First-principles data

Compound; System; Theory; Remark; Energy of the reaction-path starting point relative to the neutral dangling bond and H2 at infinite separation [eV]; Apparent reaction barrier measured from the isolated neutral dangling bond and gaseous H2 [eV]; Final-state energy relative to the isolated neutral dangling bond and gas-phase H2 [eV]; Reaction energy from isolated reactants to isolated products [eV]
O3≡Ge• dangling bond near the GeO2/Ge(110) interface; 2.0 Å into the amorphous GeO2 from interface 2, total charge 0, reaction: Ge• + H2 → Ge-H + H; HSE06; "one path at one site in one model; not checked against measurements"; 0.03; 1.20; 1.14; 1.10
C dangling bond (backed by three C) near the SiO2/diamond(111) interface; 0.7 Å into the diamond from interface 2, total charge 0, reaction: C• + H2 → C-H + H; HSE06; "one path at one site in one model; not checked against measurements"; 0.20; 0.66; 0.14; 0.02